{"compound": "Mo(110)-(2×1) with 0.5 ML of O in threefold hollow sites", "system": "surface Mo atom (bonded to H, O and 10 Mo; 1.2 Å below the adsorbate-free surface's top heavy atom) beside reacted B2H6 (split into B2H5 (on Mo and O) and H (on Mo)), adsorbed at a surface density of 0.89 × 10¹⁴ per cm²", "method": "RPBE ΔSCF on r²SCAN+rVV10 geometries", "remark": "its lab check passed, but had no case like this; other products may be lower", "Mo 3d5/2 XPS peak position on a Fermi-referenced binding-energy scale calibrated with one measured line [eV]": 227.80, "Mo 3d5/2 BE shift from the substrate signal [eV]": -0.10}